Computed values

| crystal | system | functional | remark | relative energy E_rel (bulk P42/mnm rutile = 0) [meV per cation] | bulk energy of the corresponding polymorph with respect to rutile (P42/mnm) [meV per cation] |
|---|---|---|---|---|---|
| free-standing brookite TiO2 nanosheet with (210) faces and 6 cation layers | indexed on a 9.2 × 5.4 × 5.1 Å cell, bare | r2SCAN+rVV10 | not checked against measurements; these methods wrongly put other TiO2 phases below rutile | 198.0 | -15.8 |